DFT results

InAlPAs in R3m, no. 160, ε_biax = -1.5% in the (0001) plane, all other strains zero / DFT (PBEsol) / calculated energy band gap 0.74 eV